Compound, System, Theory, Remark, r(C-W) [Å], Distance from adsorbate C to the bonded surface Al atom [Å], z − z(top heavy atom of the adsorbate-free surface) [Å]
clean Al(111) surface, "C atom (in C6O5W; bonded to W, and to 3 Al of the surface) of reacted W(CO)6 (split into C6O5W (on Al) and O (on Al)), at a coverage of 0.91/nm²", r2SCAN+rVV10, other products may be lower, 2.34, 1.93, 1.2